[r²SCAN] monoclinic Au5CdSi in Cm, no. 8: rms Fermi velocity = 9.86 10⁵ m/s, plasma frequency along the a axis = 5.13 eV, plasma frequency along the b axis = 6.23 eV, ωp,c = 5.79 eV